r²SCAN+rVV10 predicts that KAlTe2 in #140 (at 600 K) has a lattice thermal conductivity (k_L) of 1.1 W/(m K), a κ_lat without phonon-isotope scattering of 1.1 W/(m K), a κ_lat (grain size 100 nm) of 0.94 W/(m K), a lattice component of thermal diffusivity of 0.86 mm²/s, a volumetric heat capacity at constant volume of 1.29 MJ/(m³ K) and an anharmonic linewidth/frequency (heat-capacity-weighted, %) of 3.9.